First-principles data

At the r2SCAN level, Nb3Au2 (I4/mmm) (at 600 K) (remark: metallic, and in good metals electrons carry most of the heat; by r2SCAN, their part is 26 W/(m K) at 300 K; the lattice part leaves out scattering by electrons, so may be too high) shows a lattice thermal conductivity along the a axis of 3.4 W m-1 K-1, a lattice thermal conductivity along the b axis of 3.4 W m-1 K-1 and a c-axis lattice thermal conductivity of 1.9 W m-1 K-1.
At the r2SCAN level, spinel Sc2ZnSe4 (300 K) shows a lattice thermal conductivity (kL) of 6.6 W m-1 K-1, a lattice contribution to thermal conductivity in the isotopically pure limit of 6.7 W m-1 K-1, a κL at 100 nm grain size of 3.5 W m-1 K-1, a lattice thermal diffusivity αL of 4.0 mm²/s, an isochoric heat capacity Cv of 1.65 MJ/(m³ K) and a Cv-weighted anharmonic phonon linewidth as % of frequency of 1.4.